According to LDA, CuSbSn (P4/nmm) has an energy of formation of 0.07 eV per atom. At the GGA-PBEsol level, Al3PdZr2 (R-3m) shows an energy of formation of -0.71 eV per atom. According to PET-OMat-S (machine-learned potential), SrNaSeCl (R3m) has an energy of formation of -1.92 eV per atom. At the MACE-MPA-0 (machine-learned potential) level, Al2GaIn3Sb6 (Cm) shows an energy of formation of -0.14 eV per atom.